DFT results

Within DFT-r2SCAN, Au5Cd (P-62m) is found to have a formation energy per atom of -0.1 eV/atom.
P4O7S (Pmn21) was studied in r2SCAN+rVV10, where its volume per atom equals 14 A^3/atom.
Within DFT-r2SCAN, Ba2TiSnO6 (Fm-3m) is found to have a high-frequency dielectric constant of 4.87, a frequency of the lowest-lying optic mode at the zone centre of 127 1/cm, an ω_max(Γ) with LO–TO splitting of 755 1/cm and an average frequency of the IR-active modes of 219 1/cm.
Within DFT-r2SCAN, CsMgBr3 (P6_3/mmc) is found to have a formation energy per atom of -1.9 eV/atom.
AgAlCl4 (I-4) was studied in DFT-HSE06, where its calculated band gap equals 5.2 eV.
NaRuHgAs (P4/nmm) was studied in DFT-PBEsol, where its ρ equals 7.88 g/cm^3 and its DOS at the Fermi level equals 0.37 per eV per atom.
Within r2SCAN+rVV10, ZrOF2·3H2O (Cmcm) is found to have a net spin moment of 0.0 Bohr magnetons per atom.
KP8 (P2/c) was studied in r2SCAN+rVV10, where its formation energy per atom equals -0.2 eV/atom.
Sc2O2Se (P63/mmc) was studied in DFT-HSE06, where its calculated min. direct gap equals 2.81 eV.
Within PBEsol, quasi-harmonic to first order, HgInSbTe (R3m) is found to have a direction-averaged linear CTE at 300 K from PBEsol of 5.7 ×10⁻⁶ K⁻¹, an average linear thermal expansion coefficient from 300 to 1000 K calculated with PBEsol of 6.0 ×10⁻⁶ K⁻¹, a Grüneisen γ (PBEsol, 300 K) of 0.60 and a PBEsol thermal pressure coefficient at 300 K of 0.70 MPa/K.
Li3PdTl2 (P4/mmm) was studied in DFT-r2SCAN, where its formation energy per atom equals -0.3 eV/atom.
Within DFT-r2SCAN, Na3GaAl2F12 (C2) is found to have a net spin moment of 0.0 Bohr magnetons per atom.
Na2CO3 (C2) was studied in DFT-HSE06, where its calculated min. direct gap equals 6.17 eV.
Sr4GaGe3 (Pmm2) was studied in DFT-r2SCAN, where its r2SCAN square-wire resistivity ρ (w = 8 nm, T = 300 K) equals 46.3 uOhm cm.
Within linear response in r2SCAN, LaTlPb2 (P4/mmm) is found to have a λ of 0.40.
B8S15 (Cm) was studied in DFT-HSE06, where its calculated band gap equals 3.4 eV.